DFT results

B(CH2)(CH3)2 + NH3 abstraction channel of the gas-phase B(CH3)3 + NH2 reaction; ωB97X-D3(BJ); N-H distance (new bond in the second product) 1.01 Å; N-H Mayer bond order (new bond in the second product) 1.00; Hirshfeld charge on the N in the second product -0.33 e